Calculated properties

Formula, Space group, Theory, Remark, Highest phonon wavenumber at q = 0 (without LO–TO splitting) [cm⁻¹]
RuSiP3O11, "R-3c, rhombohedral", r2SCAN meta-GGA, without LO-TO splitting, 1319
GaSiPS, "P3m1, trigonal", r²SCAN+rVV10, without LO-TO splitting, 494
(H3O)In(HPO3)2, "P63mc, hexagonal", r²SCAN+rVV10, has imaginary modes; without LO-TO splitting, 3386
NiAs-type PtSn, -, r2SCAN meta-GGA, without LO-TO splitting, 188